DFT results

ordered Sn2.5Si1.5Pb (Imm2, #44), biaxial ε∥ = +1%, (001) plane; rMS-RPBEl; near-Fermi-level density of states (DOS, window half-width ≈ 0.2 eV): 0.168 states/eV per atom
NbS2 (R-3m, #166), biaxial ε∥ = -1.2%, (0001) plane; rev-vdW-DF2; near-Fermi-level density of states (DOS, window half-width ≈ 0.2 eV): 0.592 states/eV per atom; ⟨vF⟩: 4.370 10⁵ m/s
Ba2TlP2 (Cmc2_1, #36); optB88-vdW (remark: doubtful); near-Fermi-level density of states (DOS, window half-width ≈ 0.2 eV): 0.314 states/eV per atom
In3GaO (Pm-3m, #221), in the Y3GaO lattice; TM; near-Fermi-level density of states (DOS, window half-width ≈ 0.2 eV): 0.526 states/eV per atom